Task: estimate the hybrid DFT (HSE06) result for SrZnO2 (Pnma).
Answer: least vertical distance from the electrons' band to the next, near its edge, in HSE06, up to 5 eV 1.37 eV

Task: estimate the hybrid DFT (HSE06) result for Ga2Al5IrO12 (P-1, No. 2) (carriers: electrons).
Answer: least vertical distance from the electrons' band to the next, near its edge, in HSE06, up to 5 eV 0.83 eV

Q: What does hybrid DFT (HSE06) give for MgGa2GeN4 (I-42m)?
A: The least vertical distance from the electrons' band to the next, near its edge, in HSE06, up to 5 eV is 1.00 eV.

Task: estimate the hybrid DFT (HSE06) result for K40Cu7AsO16Se8 (Fmm2, No. 42) (carriers: electrons).
Answer: least vertical distance from the electrons' band to the next, near its edge, in HSE06, up to 5 eV 0.11 eV

Q: What does hybrid DFT (HSE06) give for NdAgO2 (R-3m, No. 166) (remark: without spin-orbit coupling)?
A: The least vertical distance from the electrons' band to the next, near its edge, in HSE06, up to 5 eV is 2.69 eV.

Q: What does hybrid DFT (HSE06) give for ScAl7N8 (Cm)?
A: The least vertical distance from the electrons' band to the next, near its edge, in HSE06, up to 5 eV is 0.51 eV.

Q: What does hybrid DFT (HSE06) give for SrHPO4 (P2_12_12_1, No. 19)?
A: The least vertical distance from the electrons' band to the next, near its edge, in HSE06, up to 5 eV is 1.69 eV.

Task: estimate the hybrid DFT (HSE06) result for CdAl2Te4 (Pmn2_1, No. 31) (carriers: electrons).
Answer: least vertical distance from the electrons' band to the next, near its edge, in HSE06, up to 5 eV 0.07 eV

Q: What does hybrid DFT (HSE06) give for ZnGa4SnSi3O15 (P2_1/m, No. 11) (carriers: electrons)?
A: The least vertical distance from the electrons' band to the next, near its edge, in HSE06, up to 5 eV is 1.25 eV.

Task: estimate the hybrid DFT (HSE06) result for Sc2Ga4O9 (P6_3/mcm, No. 193).
Answer: least vertical distance from the electrons' band to the next, near its edge, in HSE06, up to 5 eV 1.14 eV

Task: estimate the hybrid DFT (HSE06) result for Ga4SnSb2Te (I-42m) (carriers: electrons).
Answer: least vertical distance from the electrons' band to the next, near its edge, in HSE06, up to 5 eV 0.12 eV

Task: estimate the hybrid DFT (HSE06) result for Ca4CdO5 (C2/m, No. 12).
Answer: least vertical distance from the electrons' band to the next, near its edge, in HSE06, up to 5 eV 2.17 eV

Task: estimate the hybrid DFT (HSE06) result for SrCa2O3 (P-3m1, No. 164).
Answer: least vertical distance from the electrons' band to the next, near its edge, in HSE06, up to 5 eV 2.11 eV

Task: estimate the hybrid DFT (HSE06) result for Ga2Ge2O7 (P2/m, No. 10).
Answer: least vertical distance from the electrons' band to the next, near its edge, in HSE06, up to 5 eV 1.06 eV

Q: What does hybrid DFT (HSE06) give for Ga2Si2O7 (P21/c) (carriers: electrons)?
A: The least vertical distance from the electrons' band to the next, near its edge, in HSE06, up to 5 eV is 1.66 eV.

Task: estimate the hybrid DFT (HSE06) result for Mg3Be8Al6Ge2N16 (P-3m1, No. 164).
Answer: least vertical distance from the electrons' band to the next, near its edge, in HSE06, up to 5 eV 0.25 eV